an adlayer of Cp on Si-terminated ZrSi2(021) (axes c < a < b) (cell cross-section 1.53 nm^2) was studied in rev-vdW-DF2 (remark: not checked against measurements), where its mean formation energy per adsorbate (4.6 per nm², against CH4(g) and H2(g)) equals 5.67 eV and its mean formation energy per adsorbate (5.2 per nm², against CH4(g) and H2(g)) equals 5.88 eV.
Within one-shot HSE06 on r2SCAN+rVV10 orbitals and geometries, a free-standing (110) film of 12 cation layers cut from tetragonal (P42/nmc) Hf0.5Zr0.5O2 (indexed on a 3.6 × 3.6 × 5.2 Å cell, Hf and Zr in alternate planes, bare) (remark: not checked against measurements) is found to have an energy of the crystal that it was cut from relative to the bulk monoclinic (P21/c) phase of 125.9 meV per cation.